SbBr$_{3}$ (R$\bar{3}$c); r²SCAN+rVV10, calibrated; isomer shift of ¹²¹Sb: -9.28 mm/s
SbPSO$_{7}$ (P1), element: Sb; r²SCAN, calibrated; isomer shift of ¹²¹Sb: -8.36 mm/s